First-principles data

According to DFT (r2SCAN), ZnAl2Si4P2S (R3m) has a bulk modulus K of 88 GPa.
According to DFT (r2SCAN), orthorhombic TlAu₂InTe₄ (I222) has a magnetic moment per atom of 0.00 μ_B/atom.
According to r²SCAN+rVV10, Ti3Fe5ZnSn3 (P3m1) has a V/N of 14.5 Å³ per atom.
At the DFT (r2SCAN) level, the (100) surface of CoO2 (P42/mnm) shows an electron work function of 7.27 eV.
At the DFT (r2SCAN) level, orthorhombic ordered Ga₀.₇₅Al₀.₂₅N (Pmn2₁) (temperature: 300) shows a κ_L,c(300 K) from DFT (r2SCAN) + phonon BTE of 134.01 W m-1 K-1.
At the r²SCAN+rVV10 level, the (3 1 1) surface of orthorhombic Pt₅Zn₄Ga (Cmmm) shows an E_surf of 1.79 J/m^2.
At the r²SCAN+rVV10 level, Li3PbBi3ZnCl16 (P2) shows an E_form of -1.47 eV per atom.
According to DFT (r2SCAN), hexagonal Hf₄B₂BiS (P6̄m2) has a V/N of 17.5 Å³ per atom.
At the phonons alone in r²SCAN, at 300 K level, hexagonal MgB₂ shows an electron λ_mfp (300 K, r2SCAN) of 18.4 nm.
At the DFT (PBEsol) level, the (2 0 1) surface of cubic Fe₇Ga₄Al₂₀ (Pm3̄) (no spin) (remark: may be polar) shows an E_surf of 1.76 J/m^2.
At the r²SCAN+rVV10 level, rhombohedral VW₃Se₅S₃ (R3m) shows a largest atom-resolved magnetic moment of 0.41 μB, a saturation magnetization of 0.03 T, an absolute spin polarisation at the Fermi level of 25 % and a ferromagnetic stabilization energy relative to the lowest competing magnetic order of 4 meV per magnetic atom.
At the r²SCAN+rVV10 level, orthorhombic Bi₂O₃F (Amm2) shows a bulk modulus K of 119 GPa.
According to DFT (r2SCAN), wolframite-type GaTaO4 (P2/c) has a magnetic moment per atom of 0.00 μ_B/atom.
At the DFT (r2SCAN) level, tetragonal Hf₂Co₂SnSb (P4̄m2) shows a modulus of elasticity in shear of 64 GPa and an elastic modulus (E) of 167 GPa.
At the DFT (r2SCAN) level, PdAg (P63/mmc) shows a V/N of 16.0 Å³ per atom.
At the DFT (r2SCAN) level, monoclinic PtSnO₄ (P2/m) shows a modulus of elasticity in shear of 48 GPa and an elastic modulus (E) of 119 GPa.